Simulation summary

We ran MACE-MPA-0 (machine-learned potential) on CuAgSe2 (P2_1/c) (remark: without LO-TO splitting) and found that its highest phonon wavenumber at q = 0 (without LO–TO splitting) is 230 1/cm.
We ran PBEsol on Bi2FeSr3O9 (P-3m1) (remark: without LO-TO splitting) and found that its highest phonon wavenumber at q = 0 (without LO–TO splitting) is 584 1/cm.